First-principles data

N$_{2}$O on an otherwise clean Ni(111) surface, coverage 1.20 × 10¹⁴ cm⁻², molecular state by rev-vdW-DF2 (remark: at best metastable, as a reacted form is lower in r2SCAN+rVV10) -> shortest N-Ni bond length between adsorbate and surface 1.83 Å